Computed values

monoclinic hafnium oxide (P21/c, #14), S(O), O site in a shell of 3 Hf, mean radius 2.08 Å, charge states 0 and -1 with net moments of 0 μB and 1 μB respectively by r²SCAN (remark: one charge would lose its carrier to a band; such energies were too low in their lab check) => vertical photoionization energy for electron emission from charge state -1 0.38 eV